Calculated properties

CuO5Se2 in C2/c, #15 by SevenNet-0+D3(BJ) (machine-learned potential) (remark: not the ground state) -> highest zone-centre vibration of the computed cell 727.4 cm⁻¹